Simulation summary

1. Ag2Sr2Ge(010) (space group C2/c, monoclinic), t_film = 8.9 Å: HSE06 hybrid DFT calculated energy gap 0.0 eV
2. SrRuO3 (space group I4/mcm): PBEsol+DMFT largest persistent d-electron local moment in the paramagnet 1.180 μ_B, maximum short-time (τ = 0) d-shell moment 1.837 μ_B
3. Ga5P4As (space group I-4m2): HSE06 hybrid DFT ΔH_f -0.5 eV per atom
4. RbYIn2I6 (space group R3): DD-RSH-CAM calculated energy gap 3.8 eV
5. MnMg6O8 (space group Fm-3m, cubic), neutral O monovacancy (V_O) (5-fold site), 30-atom simulation cell: DFT-LDA total spin moment per cell 5.998 μ_B, maximum atom-resolved spin moment 2.990 μ_B
6. CuNi4Sc (space group F-43m, cubic), neutral Sc-on-Cu antisite defect (Sc_Cu), 24-atom simulation cell: DFT-LDA electronic density of states near the Fermi level (within about 0.4 eV) 0.845 states/eV per atom
7. Al5InN5As (space group Cm, monoclinic): DFT (PBEsol) electronic density of states near the Fermi level (within about 0.4 eV) 0.087 states/eV per atom
8. Ag2BrCl3 (space group Pm), sheet, 5 layers: DFT-LDA (remark: doubtful) work function φ 7.0 eV
9. A15 PdV3, Mo substitutional on vanadium (Mo_V), doped with 16.7% molybdenum: r2SCAN meta-GGA lattice constant a 4.817 Å, mean distance between the dopant and its 14 nearest neighbours 2.802 Å, atomic volume change ΔΩ/Ω_0 2.295 %
10. VCaGe3 (space group P63/mmc, hexagonal): HISS electronic density of states near the Fermi level (within about 0.2 eV) 0.374 states/eV per atom
11. ZnMg7O8 (space group Pmmm, orthorhombic), neutral Mg monovacancy (V_Mg) (site 3 of 4), 32-atom simulation cell: r2SCAN meta-GGA mean outward displacement of first-shell atoms from the defect site 0.137 Å, maximum displacement of a host atom from its unrelaxed position 0.157 Å
12. AlZn4Au3Ba2 (space group P-4m2, tetragonal), neutral Al monovacancy (V_Al), 40-atom simulation cell: optB88-vdW electronic density of states near the Fermi level (within about 0.4 eV) 0.504 states/eV per atom
13. Ag2Ca3Ge4 (space group C2/m, monoclinic): r2SCAN meta-GGA (remark: doubtful: the k-mesh, or the interpolation on it, may be too coarse) electronic density of states near the Fermi level (within about 0.4 eV) 0.344 states/eV per atom
14. Zr3Sn, (001) film, about 10 Å thick, with Al for the outermost Sn: r2SCAN meta-GGA electronic density of states near the Fermi level (within about 0.2 eV) 1.188 states/eV per atom
15. Ga3Ti2(100) (space group P4/m, tetragonal), t_film = 15.5 Å: r2SCAN meta-GGA electronic density of states near the Fermi level (within about 0.2 eV) 0.560 states/eV per atom
16. In3Ir (space group P42/mnm, tetragonal), Ge substitutional on In (Ge_In) (8-fold site), substituted fraction x = 1/24: vdW-DF-C09 electronic density of states near the Fermi level (within about 0.4 eV) 0.352 states/eV per atom
17. NiMnP(001) (space group P4/nmm, tetragonal), t_film = 11.6 Å: DFT-LDA electronic density of states near the Fermi level (within about 0.2 eV) 0.581 states/eV per atom, near-E_F spin polarization 15.04 %, maximum atom-resolved spin moment 4.052 μ_B
18. Ta4GaTeSe3S4 (space group R3m): HSE06 hybrid DFT (remark: doubtful: the cell and its end members may not have kept one structure) mixing energy relative to Ta4GaTe4S4 and Ta4GaSe4S4 in the F-43m structure -0.888 meV atom⁻¹
19. wurtz-stannite CdLi2GeS4(010), t_film = 13.6 Å: HSE06 hybrid DFT calculated E_g (direct) 3.624 eV [lab value: bulk CdLi2GeS4 (Pmn21): optical gap = 3.1 eV (diffuse-reflectance spectroscopy)]
20. Zn2Mg2S3Se (space group P4/mmm, tetragonal): AM05 mean atomic volume 18 Å³/atom
21. GaAl6P3As4 (space group Imm2), neutral Ga-on-As antisite (site 4 of 4), 28-atom cell, from the pure elements: vdW-DF (remark: doubtful: it includes the strain energy of another functional's geometry) E_form 3.0 eV
22. Sr2AlNbO6 (strontium aluminum niobate) (space group Fm-3m, cubic), As substitutional on Nb (As_Nb), substituted fraction x = 1/4: r2SCAN meta-GGA lattice constant a 7.734 Å, mean distance between the dopant and its 6 nearest neighbours 1.859 Å, atomic volume change ΔΩ/Ω_0 -2.025 %
23. InTlF3(101) (space group I4/mmm, tetragonal), t_film = 12.7 Å: r2SCAN meta-GGA (remark: doubtful) work function φ 4.4 eV
24. MgSc3Pt2 (space group Pmc21), neutral Pt-on-Mg antisite, 24-atom cell: MS-PBEl electronic density of states near the Fermi level (within about 0.4 eV) 0.756 states/eV per atom